| crystal | symmetry | system | functional | remark | ionization energy [eV] |
|---|---|---|---|---|---|
| BeZn2S3 | Imm2 | (010) surface, 5.5 Å film | LDA | - | 6.1 |
| Ca1 Cl4 Cs1 Rb1 | #107 | (100) surface plane, 5.3 Å thin film | PBEsol | - | 6.4 |
| Pt1 S6 Sn1 Ti1 | #146 | sheet, 1 monolayer | mTASK | doubtful | 6.8 |
| Br6 K2 V1 | - | (111) film, thickness: approx. 12 Å, indexing: ordered cell | HSE06 | - | 6.8 |
| Cs2MgSnTe4 | I-42m | (100) surface, 9.0 Å film | r2SCAN | - | 5.6 |
| HgZn4Te5 | Imm2 | (100) surface, 8.7 Å film | SG4 | - | 5.0 |
| Hf1 Se2 | #166 | sheet, 4-layer stack | SCAN+rVV10 | - | 5.8 |
| GdF3 | Pnma | (010) surface, 10.4 Å film | HSE06 | - | 10.5 |